Calculated properties

- RuHfIBr5 (Cm, no. 8): HSE06+D3 (remark: doubtful: the cell and its end members may not have kept one structure) ΔE_mix vs. P-31m HfRuI6 and P-31m HfRuBr6 2.161 meV atom⁻¹